vdW-DF-cx run on intermetallic Au₂GaSn₂ (Cmc2₁) finished: density of states within about 0.2 eV of the Fermi level = 0.249 states/eV per atom
HSE12s run on Fe2Pd8Au, (001) film, about 12 Å thick (on the ordered crystal's own axes), with Ni for the outermost Pd finished: density of states within about 0.2 eV of the Fermi level = 0.328 states/eV per atom, spin polarisation near the Fermi level = -29.88 %, largest spin moment on one atom = 3.978 μB
DFT-PBEsol run on NbVN₂ (niobium vanadium nitride) (Imm2), (100) face, 5.7 Å thick film finished: density of states within about 0.2 eV of the Fermi level = 0.496 states/eV per atom, spin polarisation near the Fermi level = 14.41 %
r2SCAN+D3(BJ) run on ZrTi₃Se₈ (zirconium titanium selenide) (R3̄m), two-dimensional (2D) nanosheet, 2-layer finished: density of states within about 0.2 eV of the Fermi level = 0.136 states/eV per atom
DFT-PBEsol run on intermetallic La₃Co₂Ga₃ (C2/m), (010) face, 8.7 Å thick film finished: density of states within about 0.2 eV of the Fermi level = 0.847 states/eV per atom
v2-sregTM run on intermetallic Ir₄Pt₅ (I4/mmm), (110) face, 11.7 Å thick film finished: density of states within about 0.2 eV of the Fermi level = 1.614 states/eV per atom
DFT-HSE06 run on TaMoN (tantalum molybdenum nitride) (P4/nmm), (110) face, 8.7 Å thick film finished: density of states within about 0.2 eV of the Fermi level = 0.332 states/eV per atom
optB88-vdW run on intermetallic Y₃Ir₂AgIn₃ (P6̄2m), (101̄0) face, 6.6 Å thick film (remark: doubtful) finished: density of states within about 0.2 eV of the Fermi level = 0.792 states/eV per atom